Within RPBE//rev-vdW-DF2, NH2 adsorbed on Si-terminated Mo5Si3(110) (remark: the same calculation in rev-vdW-DF2 missed its lab check) is found to have a reaction energy of formation from gaseous NH3 and gaseous H2 of -0.76 eV.

Zinc diffusing by the vacancy mechanism in diniobium nitride (P-31m) (occupying the Nb lattice site, associated with a missing Nb atom) was studied in r2SCAN (remark: this method missed its lab check), where its activation energy for diffusion with a frozen-in vacancy concentration equals 2.93 eV.

an As vacancy with added O near the Al2O3/As-terminated GaAs(001) interface (0.7 Å deep in GaAs, interface 1, top As-terminated GaAs(001)/Al2O3 interface) was studied in HISS (remark: one site in one model; the defect moves or rebonds away from this site; includes a wider rearrangement of the stack; not checked against measurements), where its binding energy Eb referenced to an isolated O atom, positive for a bound state, with the defect charge unchanged at +1 equals 8.54 eV, its binding energy Eb referenced to an isolated O atom, positive for a bound state, with the defect charge unchanged at 0 equals 7.64 eV and its energy released on binding a free O atom when EF lies at the top of the GaAs valence band equals 8.54 eV.

The band of the C-H stretch of CH3 bonded to three Mo (the 2nd highest in wavenumber of 3 such; one mode per cell) at the reacting site after the step InMe3 → InMe2* + Me* on Mo(110) with no preadsorbed species (1.1 nm² supercell) was studied in r²SCAN+rVV10 (remark: the product may have lower forms), where its average length of the bonds undergoing the stretching vibration equals 1.120 angstrom and its longitudinal interatomic force constant (Cartesian IFC) of the bond equals 23.8 eV/Å².

the homogeneous gas-phase protolytic reaction between WCl6 and HCOOH producing W(HCOO)Cl5 and HCl was studied in ωB97M-V//ωB97X-D3(BJ) (remark: this method missed its lab check on transition metals' reaction enthalpies), where its ΔGr at 1 bar and 100 °C equals 3.1 kJ mol⁻¹, its ΔGr at 1 bar and 200 °C equals 2.7 kJ mol⁻¹, its ΔGr at 1 bar and 300 °C equals 2.2 kJ mol⁻¹ and its ΔGr at 1 bar and 400 °C equals 1.7 kJ mol⁻¹.

Within B3LYP-D4/C-PCM, the 2nd TS of Zr-O scission in ZrO2 wet etching (etchant H3PO4, water solvent, cluster model Zr(OH)3-OZr(OH)3) (1 further explicit water, etchant at 1 mol/L, a path on which the metal first binds the new group; at this point: H transfer) is found to have an internuclear distance of the scissile Zr–O bond to the leaving group of 2.166 angstrom and an absolute value of the imaginary frequency of 705 cm^-1.

cyclo[CH2CH2CHCHCH2CHCHCH]* → cyclo[CH2CHCHCH2CHCHCHCH]* + H* on Al/Cu-terminated θ-CuAl2(101) was studied in harmonic transition-state theory on optB88-vdW//rev-vdW-DF2 (remark: the same calculation in rev-vdW-DF2 missed its lab check on barriers), where its log10(k1/s⁻¹), forward step, T = 200 °C equals 3.0, its log10(k1/s⁻¹), forward step, T = 300 °C equals 4.8 and its log10(k1/s⁻¹), forward step, T = 400 °C equals 6.1.

Within RPBE//rev-vdW-DF2, SiH3 adsorbed on Si-terminated MnP-type RhSi(011) (axes b < a < c) precovered with 4.4 PF3 per nm² (1.58 nm² surface supercell) (remark: the same calculation in rev-vdW-DF2 missed its lab check on clean surfaces; an adsorbed state may be short-lived) is found to have a change in adsorption energy relative to the clean surface (positive = weaker binding) of 1.04 eV.

Within HSE06, aluminum replacing gallium adjacent to lithium replacing zinc (Al_Ga–Li_Zn) in IGZO (P2/m) (ordered cation arrangement, net magnetization 2 μB (q = +1), 1 μB (q = 0)) (remark: the pair isn't bound at some charges) is found to have a (+/0) CTL above the VBM of 0.24 eV and a (+/0) CTL below the CBM of 2.78 eV.

H3PO4-induced Si–O bond scission in Si(OSiH3)2(CH3)–OSiH3 (low-k OSG cluster model) in water (extra explicit waters: 3, etchant: 1 M, mechanism: associative) was studied in PBE0-D3(BJ)/SMD//B3LYP-D4 (remark: this method missed its lab check; the change with temperature is unreliable), where its log₁₀(k_TST/s⁻¹) per bond (160 °C, [etchant] = 1 M) equals -1.2.

C on Si's site next to F on C's site in 4H-SiC (P63mc) (4H polytype, charge +2, spin 1/2, on the hexagonal site of Si and the quasi-cubic site of C, about Cs symmetry, nucleus: F with 2 Si at 1.89 Å, part of the defect, 2.7 Å from the atom with the most spin) was studied in HSE06, where its spin density integrated over the atom's Voronoi cell equals 0.026 electrons, its s-orbital spin population in the atom's PAW sphere equals 0.004 electrons and its spin-up minus spin-down p occupation in the atom's PAW sphere equals 0.001 electrons.

Boron replacing magnesium adjacent to fluorine replacing oxygen (B_Mg–F_O) in magnesium oxide (charge -1, spin 1/2, about Cs symmetry, nucleus: O with 6 Mg at 2.09 to 2.13 Å, 3.02 Å from the atom with the most spin, mean of 2 alike) was studied in r²SCAN on HSE06 geometries (remark: in a test radical the isotropic part was over 25% off the all-electron value), where its Fermi contact hyperfine coupling a_iso of ¹⁷O equals -15.9 MHz and its axial component of the ¹⁷O hyperfine tensor, (A∥ − A_iso)/2 equals -1.64 MHz.